| compound | space group | case | functional | result |
|---|---|---|---|---|
| AgCd2AlTe4 | I-42m | - | DFT (r2SCAN) | mean atomic volume 32.9 Å³ per atom |
| LiTaIrAl | F-43m | at 8 GPa | WC | calculated lowest direct band-gap energy E_dir 1.270 eV |
| Cs2ZrCl6 | P-3m1 | - | DFT (r2SCAN) | lowest optical-branch frequency at the BZ center (negative for an imaginary mode) 43.44 cm⁻¹ |
| rock-salt HfC | Fm-3m | +3% biaxial strain in the (111) plane | PET-OMAD-S (machine-learned potential) | strain energy 30.28 meV/atom; average in-plane stress (tensile positive) 13.47 GPa |